formula; system; method; remark; molybdenum 3d5/2 electron binding energy below the Fermi level after calibration against a single experimental peak [eV]; Mo 3d5/2 binding energy shift relative to the substrate peak [eV]; initial-state contribution to the substrate-referenced molybdenum 3d5/2 binding-energy shift [eV]; core-hole screening contribution to the Mo 3d5/2 BE shift relative to the substrate signal [eV]
O-covered Mo(110) (0.50 ML, threefold sites, 2×1); "surface Mo atom (bonded to O and 10 Mo, and to N of the adsorbate; 0.9 Å below the adsorbate-free surface's top heavy atom; one of 2 alike) beside intact adsorbed Hf(NMe2)4, coverage 0.89 per nm²"; r²SCAN ΔSCF on r²SCAN+rVV10 geometries; "its lab check passed, but had no case like this; partly dissociated, with a bond stretched by over 18%; at best metastable, as a reacted form is lower"; 228.10; 0.20; 0.39; -0.19